Computed values

Task: estimate the rSCAN result for a (110) slab of 3C-SiC (space group F-43m) (4.6 Å film, hydrogen-capped) (remark: doubtful: it includes the strain energy of another functional's geometry).
Answer: γ (relative to bulk and molecular H2) -0.117 J m-2

Q: What does MS2 give for the (11-20) surface of wurtzite SiGe (space group P63mc) (9.9 Å film, hydrogen-capped) (remark: doubtful: it includes the strain energy of another functional's geometry)?
A: The γ (relative to bulk and molecular H2) is 0.144 J m-2.